First-principles data

CCSD(T)//ωB97X-D3(BJ) gives the gas-phase dissociative electron attachment e⁻ + BH(OEt) → B(OEt)⁻ (as loosely held pieces) + H (remark: not checked against measurements) a thermochemical reaction threshold ΔE(0 K) of 1.46 eV.
PBE0-D3(BJ)//ωB97X-D3(BJ) predicts that electron-impact dissociative attachment of SiHFI2 gas forming SiHI2 and F⁻ (remark: not checked against measurements) has a thermochemical reaction threshold ΔE(0 K) of 2.82 eV.
PBE0-D3(BJ)//ωB97X-D3(BJ) predicts that the gas-phase dissociative ionization e⁻ + HfCl3(NEtMe) → HfCl3 + NEtMe⁺ (rearranged) + 2 e⁻ (remark: not checked against measurements) has a thermochemical reaction threshold ΔE(0 K) of 9.39 eV.
PBE0-D3(BJ)//ωB97X-D3(BJ) gives the gas-phase ion-pair formation e⁻ + InCl(OEt) → In(OEt)⁺ + Cl⁻ + e⁻ (remark: not checked against measurements) a thermochemical reaction threshold ΔE(0 K) of 6.66 eV.
CCSD(T)//ωB97X-D3(BJ) predicts that the gas-phase electron–SiClBrI2 collision process yielding the SiBrI2⁺ fragment ion, a neutral Cl atom and 2 free electrons (remark: not checked against measurements) has a thermochemical reaction threshold ΔE(0 K) of 11.65 eV.
PBE0-D3(BJ)//ωB97X-D3(BJ) gives the gas-phase dissociative ionization e⁻ + InMe(NH2)2 → In(NH2)2⁺ + CH3 + 2 e⁻ (remark: not checked against measurements) a thermochemical reaction threshold ΔE(0 K) of 9.28 eV.
ωB97M-V//ωB97X-D3(BJ) gives the gas-phase dissociative electron attachment e⁻ + Mo(EtCp) → Mo⁻ + EtCp (remark: not checked against measurements) a thermochemical reaction threshold ΔE(0 K) of 1.64 eV.
B2GP-PLYP-D3(BJ)//ωB97X-D3(BJ) predicts that the gas-phase dissociative ionization e⁻ + CuF(dmap) → CuF + dmap⁺ (rearranged) + 2 e⁻ (dmap: 1-dimethylamino-2-propoxo) (remark: not checked against measurements) has a thermochemical reaction threshold ΔE(0 K) of 7.72 eV.
ωB97M-V//ωB97X-D3(BJ) predicts that the gas-phase dissociative electron attachment e⁻ + RuCp(allyl) → RuCp + allyl⁻ (remark: not checked against measurements) has a thermochemical reaction threshold ΔE(0 K) of 3.30 eV.
B2GP-PLYP-D3(BJ)//ωB97X-D3(BJ) gives dissociative attachment of a free electron to an isolated ZrO molecule to form Zr⁻ and O (remark: not checked against measurements; a ground state's spin is unsure; an atom's spin-orbit lowering may be too small) a thermochemical reaction threshold ΔE(0 K) of 7.65 eV.
CCSD(T)//ωB97X-D3(BJ) predicts that the gas-phase dissociative electron attachment e⁻ + Zr(SH)4 → Zr(SH)3 + SH⁻ (remark: not checked against measurements) has a thermochemical reaction threshold ΔE(0 K) of 1.58 eV.
B2GP-PLYP-D3(BJ)//ωB97X-D3(BJ) predicts that the EI fragmentation GeCl2(NH3) + e⁻ → [NH3]⁺ + GeCl2 + 2e⁻ (gas phase) (remark: not checked against measurements) has a thermochemical reaction threshold ΔE(0 K) of 10.90 eV.
ωB97M-V//ωB97X-D3(BJ) predicts that the gas-phase dissociative electron attachment e⁻ + F2 → F⁻ + F (parent molecule: fluorine) (remark: not checked against measurements) has a thermochemical reaction threshold ΔE(0 K) of -1.79 eV.
CCSD(T)//ωB97X-D3(BJ) gives the gas-phase dissociative electron attachment e⁻ + InH2Me → InHMe⁻ + H (remark: not checked against measurements) a thermochemical reaction threshold ΔE(0 K) of 1.70 eV.
CCSD(T)//ωB97X-D3(BJ) gives the gas-phase electron–WF2 collision process yielding the WF⁺ fragment ion, a neutral F atom and 2 free electrons (remark: not checked against measurements; a ground state's spin is unsure) a thermochemical reaction threshold ΔE(0 K) of 14.39 eV.
r²SCAN-D4//ωB97X-D3(BJ) gives the gas-phase dissociative ionization e⁻ + Et2S2 → CH3CH2S⁺ (rearranged) + CH3CH2S + 2 e⁻ (parent molecule: diethyl disulfide) (remark: not checked against measurements) a thermochemical reaction threshold ΔE(0 K) of 9.84 eV.